Computed values

Crystal & Symmetry & Case & Theory & Remark & Surface energy per unit area [J m-2] \\
\hline
Ge3SSeTe & Cm & (010) surface, 4.0 Å film & DFT-PBE & - & 0.15 \\
Ag2 La1 (110) surface & Imma, no. 74 & 8.0 Å film & r²SCAN+SOC & doubtful: it includes the strain energy of another functional's geometry & 1.01 \\